Computed values

InAl5Sb6 (#156), neutral Sb monovacancy (VSb) (site 4 of 6), 48-atom cell, μ_i = μ_i(pure element) / PET-OMat-S (machine-learned potential) / defect formation energy 3.22 eV
ordered AlSiTe0.75Se0.25 (#6) / r2SCAN+rVV10 / reciprocal of the direction-averaged inverse hole effective mass 0.383 m_0 / modulus of rigidity (Hill average) 21.84 GPa / polycrystalline Young's modulus (Hill) 53.99 GPa / mixing energy relative to AlSiTe and AlSiSe in the R-3m structure 4.983 meV atom⁻¹ / Hill-averaged Poisson ratio 0.236